Calculations on InGa<sub>2</sub>Al<sub>3</sub>As<sub>3</sub>P<sub>3</sub> in P1, #1 with WC (remark: doubtful: it includes the strain energy of another functional's geometry) yield an energy of mixing from InGa2Al3As6 and InGa2Al3P6 in the P1 structure of 7.014 meV/atom.